At the LAK with a full core hole on r²SCAN geometries level, an O atom (neighbours Ga at 1.88 Å (which has 4 O), Zn at 2.04 Å (4 O), In at 2.11 Å (5 O), Zn at 2.37 Å (4 O); 2.05 Å from the defect) at an O vacancy (charge +2; the missing O was bonded to 2 In and 2 Zn; nearest metals Zn at 2.1 Å, In at 2.3 Å, In at 2.4 Å, Zn at 2.6 Å and Ga at 3.2 Å) in InGaZnO₄ (amorphous) (remark: such values missed their lab check; a learned potential made the glass) shows an oxygen K-edge absorption threshold shift ΔE relative to the same atom in the absence of the defect of -0.24 eV and a shift of the intensity-weighted mean energy of the O K-edge absorption vs. the same atom with the defect absent of -0.40 eV.